Calculated properties

a fit to the RPA's screening (on r2SCAN's bands) run on rhombohedral RbZr₂Sb₃O₁₂ in R3̄c, rhombohedral finished: inverse screening length = 1.23 Å⁻¹
a fit to the RPA's screening (on r2SCAN's bands) run on orthorhombic Ca₂CdAs₂ in Cmc2₁, orthorhombic finished: inverse screening length = 1.20 Å⁻¹
a fit to the RPA's screening (on r2SCAN's bands) run on tetragonal ordered Mg₀.₅Hg₀.₅SiAs₂ in I4̄, tetragonal finished: inverse screening length = 1.18 Å⁻¹
a fit to the RPA's screening (on r2SCAN's bands) run on monoclinic Zr₃SnO₈ in P2, monoclinic finished: inverse screening length = 1.44 Å⁻¹
a fit to the RPA's screening (on r2SCAN's bands) run on rhombohedral CdInSbTe in R3m, rhombohedral finished: inverse screening length = 1.10 Å⁻¹
a fit to the RPA's screening (on r2SCAN's bands) run on triclinic ordered Ga₂Sn₀.₂₅Si₁.₇₅O₇ in P1, triclinic finished: inverse screening length = 1.42 Å⁻¹
a fit to the RPA's screening (on r2SCAN's bands) run on cubic ordered Cd₀.₁₂₅Zn₀.₈₇₅Se in F4̄3m, cubic finished: inverse screening length = 1.21 Å⁻¹
a fit to the RPA's screening (on r2SCAN's bands) run on TlI-type tin(II) sulfide finished: inverse screening length = 1.23 Å⁻¹
a fit to the RPA's screening (on r2SCAN's bands) run on orthorhombic BiMg₂O₂(AsO₄) in Cmcm, orthorhombic finished: inverse screening length = 1.35 Å⁻¹
a fit to the RPA's screening (on r2SCAN's bands) run on monoclinic USb₂O₆ in C2/m, monoclinic finished: inverse screening length = 1.37 Å⁻¹
a fit to the RPA's screening (on r2SCAN's bands) run on Cd4TeSe2S in I-42m finished: inverse screening length = 1.17 Å⁻¹
a fit to the RPA's screening (on r2SCAN's bands) run on orthorhombic Rb₃TaO₄ in Pnma, orthorhombic finished: inverse screening length = 1.30 Å⁻¹